Simulation summary

amorphous Ga-Zn oxide (Ga:Zn = 2:1), O atom (bonded to 3 Ga; 2.84 Å from the defect) at an O vacancy holding two H (charge 0; as two H on metals; the missing O was bonded to 3 Ga; nearest metals Ga at 1.8 Å, Ga at 2.1 Å, Ga at 2.2 Å, Zn at 3.4 Å and Ga at 3.5 Å); LAK on r²SCAN geometries (remark: such values missed their lab check; a learned potential made the glass); quadrupole coupling C_Q of ¹⁷O 4.98 MHz